Simulation summary

r2SCAN meta-GGA run on Sn2Ta in Fddd finished: N(E) within ~0.4 eV of E_F = 0.471 states/eV per atom
DFT (PBEsol) run on HfPt2NiSi4 in Pm, neutral Hf-on-Ni antisite, 32-atom cell finished: N(E) within ~0.4 eV of E_F = 0.401 states/eV per atom
rev-vdW-DF2 run on Mg2B in P-3m1 finished: N(E) within ~0.4 eV of E_F = 0.293 states/eV per atom
r2SCAN meta-GGA run on NbPd14Zn in P4/mmm finished: N(E) within ~0.4 eV of E_F = 0.935 states/eV per atom
HSE06 hybrid DFT run on HfSb2 in P4/nmm, Zr replacing Hf (Zr_Hf), 1 in every 8 substituted finished: N(E) within ~0.4 eV of E_F = 0.280 states/eV per atom
r2SCAN+rVV10 run on RhV7 in Im-3m finished: N(E) within ~0.4 eV of E_F = 1.188 states/eV per atom
DFT (PBEsol) run on Ba2Rh in P-3m1, neutral Rh interstitial, 36-atom cell (remark: doubtful: the cells may differ in a second way, such as a distortion that only some of them made, so their differences needn't come from the stated change) finished: N(E) within ~0.4 eV of E_F = 0.670 states/eV per atom
optB88-vdW run on AuTi4AsN2 in P-6m2, Ge replacing As (Ge_As), 1 in every 4 substituted finished: N(E) within ~0.4 eV of E_F = 0.582 states/eV per atom
DFT (PBEsol) run on Zn4Au3MgBa2 in P-4m2, Ag replacing Mg (Ag_Mg), 1 in every 4 substituted finished: N(E) within ~0.4 eV of E_F = 0.507 states/eV per atom
vdW-DF-cx run on Ir6VTi5 in Immm finished: N(E) within ~0.4 eV of E_F = 0.675 states/eV per atom
DFT (PBEsol) run on Ni3CoSi8 in Fmmm, neutral Si antisite on the Ni site (Si_Ni) (site 1 of 2), 24-atom simulation cell finished: N(E) within ~0.4 eV of E_F = 0.286 states/eV per atom
HSE06 hybrid DFT run on Sc3CAs in Cmcm, neutral vacant C site (Va_C), 30-atom simulation cell finished: N(E) within ~0.4 eV of E_F = 0.498 states/eV per atom
DFT (PBEsol) run on Pd3Pt3Y2 in Pmmm finished: N(E) within ~0.4 eV of E_F = 0.662 states/eV per atom
DFT (PBEsol) run on ordered LaAu2ZnAl0.5Ga0.5 in C222 finished: N(E) within ~0.4 eV of E_F = 0.609 states/eV per atom, highest zone-center phonon frequency of the computed cell = 266.1 cm⁻¹, mixing energy relative to LaAu2ZnAl and LaAu2ZnGa in the I-4m2 structure = -1.471 meV per atom
rev-vdW-DF2 run on ordered PtS0.25SeTe0.75 in Cm finished: N(E) within ~0.4 eV of E_F = 0.288 states/eV per atom
r2SCAN+D3(BJ) run on Ti8C5 in R-3m, Si replacing C (Si_C) (site 3 of 3), 1 in every 10 substituted (remark: doubtful: the average over energy may be far from the value at the Fermi level itself, and can even change the other way) finished: N(E) within ~0.4 eV of E_F = 0.495 states/eV per atom
r2SCAN meta-GGA run on Al2NiRu4Ti in R-3m, neutral vacant Al site (Va_Al), 32-atom simulation cell finished: N(E) within ~0.4 eV of E_F = 0.818 states/eV per atom
r2SCAN+rVV10 run on Pd5CrTe in P4/mmm, neutral vacant Te site (Va_Te), 28-atom simulation cell (remark: not the ground state) finished: N(E) within ~0.4 eV of E_F = 0.806 states/eV per atom, spin polarization ratio near the Fermi energy = 47.81 %, total spin moment m_s of the cell = 13.79 Bohr magnetons, maximum atom-resolved spin moment = 3.520 Bohr magnetons
SOGGA run on WMo10 in C2/m finished: N(E) within ~0.4 eV of E_F = 0.639 states/eV per atom
rMS-RPBEl run on Ba2Pt3PdGe4 in P-4m2, neutral Pt vacancy (4-fold site), 30-atom cell finished: N(E) within ~0.4 eV of E_F = 0.537 states/eV per atom
DFT (PBEsol) run on Zn4Sc3La in P4/mmm, Mg replacing Sc (Mg_Sc) (site 2 of 3), 1 in every 12 substituted finished: N(E) within ~0.4 eV of E_F = 0.878 states/eV per atom
DFT (PBEsol) run on PtIr9W2 in P4/mmm finished: N(E) within ~0.4 eV of E_F = 0.664 states/eV per atom
r2SCAN meta-GGA run on δ′-NbN in P63/mmc, Hf substituting for Nb, 1 in 18 finished: N(E) within ~0.4 eV of E_F = 0.229 states/eV per atom
optB86b-vdW run on Co5Pd3 in I4/mmm finished: N(E) within ~0.4 eV of E_F = 1.146 states/eV per atom, spin polarization ratio near the Fermi energy = -69.53 %, maximum atom-resolved spin moment = 1.788 Bohr magnetons